Computed values

Task: estimate the RPBE//r2SCAN+rVV10 result for the reaction Al(Me2amd)3* → Al vacancy + Al(Me2amd)3(g) (Me2amd = N,N'-dimethylacetamidinate) at a top Al atom (originally bonded to 5 F) on α-AlF3, (11-20) surface (surface unit cell of 1.39 nm²) (remark: not checked against measurements; a state may be metastable).
Answer: ΔE_des of the etch product -0.61 eV

Task: estimate the r2SCAN+rVV10 result for the reaction Zr(OH)2* + 2 F* → Zr vacancy + ZrF2(OH)2(g) at a top Zr atom (originally bonded to 6 F; already out on the surface, 6.4 Å from its lattice site) on m-ZrO2(-111) fluorinated to 18.0 F per nm² (reconstructed surface, 1.33 nm² cell) (remark: not checked against measurements; a state may be metastable; includes a rearrangement of the surface; the surface has many rebuilt forms, and lower ones may exist; the surface is metastable, as it has a lower form).
Answer: ΔE_des of the etch product 3.35 eV

Q: What does rev-vdW-DF2//r2SCAN+rVV10 give for the reaction Ga(Me2amd)2* + F* → Ga vacancy + GaF(Me2amd)2(g) (Me2amd = N,N'-dimethylacetamidinate) at a top Ga atom (originally bonded to 5 F) on GaF3 in the amorphous phase (surface unit cell of 1.39 nm²) (remark: not checked against measurements; one site of one small amorphous model)?
A: The ΔE_des of the etch product is 3.14 eV.